HISS predicts that a film, in (010) orientation, of magnesium osmium oxide (MgOsO4) (~13 Å thick ({110} of the parent tetragonal lattice), outermost O replaced by Se) has a calculated band gap of 0.00 eV.
r²SCAN predicts that the (001) surface of Ru3Rh2CoAl6 intermetallic (Immm) (6.3 Å thin film) has a calculated band gap of 0.00 eV.
LDA predicts that Heusler NbCo2Al (Fm-3m) has a calculated band gap of 0.00 eV.
rVV10 gives a 2D form of scandium telluride (ScTe3) (Cmcm) (1 ML) a calculated band gap of 0.00 eV.
HISS gives a (010) film of TiRh2 (about 8 Å thick) a calculated band gap of 0.00 eV.
HSE06 predicts that YTi2Co3 intermetallic (P4/mmm) has a calculated band gap of 0.00 eV.
HSE12 gives the (110) surface of Fe2Pd8Au intermetallic (C2/m) (11.2 Å thin film) a calculated band gap of 0.00 eV.
HSE12 gives the (110) surface of lanthanum cobalt palladium phosphide (LaCoPdP2) (P4/nmm) (8.2 Å thin film) a calculated band gap of 0.00 eV.
HSE06+D3(BJ) predicts that ordered WSe0.25S1.75 (Cm) has a calculated band gap of 1.55 eV.
HSE12s predicts that the (11-20) surface of rubidium hydrogen sulfide (R3m) (15.5 Å thin film) has a calculated band gap of 3.95 eV.
rMS-RPBEl gives the (110) surface of VPt4 intermetallic (I4/m) (8.7 Å thin film) a calculated band gap of 0.00 eV.
HSE06 predicts that the (11-20) surface of CaAlAsO (P63mc) (3.9 Å thin film) has a calculated band gap of 2.98 eV.
HSE06 gives the (100) surface of hafnium tungsten sulfide (HfWS4) (P21) (11.3 Å thin film) (remark: doubtful: the gap is so narrow that the bands may be crossed or inverted) a calculated band gap of 0.06 eV.
OFR2 gives a film, in (010) orientation, of TaPd6Cu5 intermetallic (~12 Å thick ({110} of the parent tetragonal lattice), outermost Cu replaced by Au) a calculated band gap of 0.00 eV.
r2SCAN+rVV10 predicts that the (110) surface of V4Cr5 (I4/mmm) (18.3 Å film) has a calculated band gap of 0.00 eV.
BLYP predicts that Ag7Au2Cu6 intermetallic (R3) has a calculated band gap of 0.00 eV.